Computed values

trigonal Nb₂W₂CN₃ (space group P3m1) / AM05 (remark: doubtful: it includes the strain energy of another functional's geometry) / ΔHf -0.7 eV per atom